Simulation summary

With PBEsol on HSE06 geometries, we obtain for Au on Si's site next to interstitial O in diamond cubic Si (Fd-3m) (charge 0, spin 1/2, about Cs symmetry, nucleus: Si with 3 Si at 2.33 to 2.40 Å and 1 Au at 2.37 Å, 4.11 Å from the atom with the most spin) (remark: the isotropic part lacks core polarization) an isotropic ²⁹Si hyperfine parameter A_iso of 7.75 MHz and a ²⁹Si anisotropic HFCC A_aniso (A∥ = A_iso + 2A_aniso) of 0.60 MHz.